| crystal | case | method | quadrupole coupling eQVzz/h of ²⁷Al [MHz] | net spin on the atom (in its Voronoi cell) [electrons] |
|---|---|---|---|---|
| AlN | complex of a Hf atom occupying an Al lattice site and an Y atom occupying an Al lattice site, charge -1, spin 1, about Cs symmetry, nucleus: Al with 4 N at 1.80 to 1.92 Å, 3.27 Å from the atom with the most spin, mean of 2 alike | PBEsol on HSE06 geometries | -4.97 | 0.018 |